First-principles data

1. Mg4Zn4S7Se (Pm), neutral S vacancy (site 6 of 7), 32-atom cell, from the pure elements: GGA-PBEsol energy of formation 3.9 eV
2. monoclinic SnZn$_{6}$Ag$_{6}$ (C2/m), neutral B interstitial defect, vs. pure elements, 26 atoms/cell: PET-OMat-S (machine-learned potential) energy of formation 2.2 eV
3. cubic Ti$_{4}$P$_{3}$ (I$\bar{4}$3d), neutral interstitial Ti, supercell of 28 atoms, under phosphorus-rich conditions: vdW-DF-C09 (remark: doubtful: it includes the strain energy of another functional's geometry) energy of formation 6.1 eV
4. tetragonal Ga$_{2}$AuSe$_{4}$ (P$\bar{4}$2m), neutral vacant Ga site, vs. pure elements, 28 atoms/cell: HSE (remark: doubtful: it includes the strain energy of another functional's geometry) energy of formation 2.4 eV